DFT results

- SnSeS (space group P-3m1, trigonal), temperature: 300: Boltzmann equation in PET-MAD, on a structure that the potential relaxed and DFT didn't phonon mean free path at 50% cumulative lattice thermal conductivity at 300 K (BTE, machine-learning potential) 30.9 nm